Calculated properties

According to r2SCAN, Zr5Te4 (I4/m) has a shear modulus of 34.9 GPa, a Young's modulus of 90.2 GPa, a Poisson ratio of 0.29, a density of 7.01 g/cm³, a hydrostatic bulk modulus of 72.4 GPa and a universal anisotropy index of 0.57.